Calculated properties

At the rev-vdW-DF2 level, subsurface H interstitial in Rh(110) (H: 1.6 at./nm², strongest-binding site ≤ 2.15 Å deep) shows a vibrational wavenumber of H in the frozen host (lowest of its three modes) of 596 cm⁻¹, a second lowest of the three H normal-mode frequencies in a rigid host of 720 cm⁻¹ and a frequency ν of the stiffest of the three localized H modes with the host held fixed of 976 cm⁻¹.
At the rev-vdW-DF2 level, H absorbed interstitially just beneath the Al₃Sc(111) surface with Al/Sc termination (H: 1.1 at./nm², strongest-binding site ≤ 2.15 Å deep) shows a vibrational wavenumber of H in the frozen host (lowest of its three modes) of 633 cm⁻¹, a second lowest of the three H normal-mode frequencies in a rigid host of 926 cm⁻¹ and a frequency ν of the stiffest of the three localized H modes with the host held fixed of 1046 cm⁻¹.